α-quartz SiO₂(0001) with 9.7 geminal silanol groups per nm², reaction O-H* + AlMe3 → O-AlMe2* + CH4 (first ligand exchange), lateral cell area of 1.44 nm² by ωB97M-V//r2SCAN+rVV10 with a CCSD(T) cluster correction (remark: not checked against measurements) -> adsorption energy before reaction (negative if bound) -1.00 eV, reaction energy (from the separated reactants to the separated products) -1.99 eV, reaction energy (from the separated reactants to the adsorbed products, before desorption) -2.19 eV, desorption energy of the gaseous product 0.19 eV